| Crystal | System | Functional | Remark | Relative energy (bulk P42/mnm rutile plus free NH3 at 0 K taken as zero) [meV per cation] |
|---|---|---|---|---|
| free-standing rutile (P42/mnm) TiO2(101) slab with 6 cation layers | 2×1 cell, with 2 NH3 taken up on each face per 50 Å² cell | r2SCAN on r2SCAN+rVV10 geometries | not checked against measurements; these methods wrongly put other TiO2 phases below rutile | 108.6 |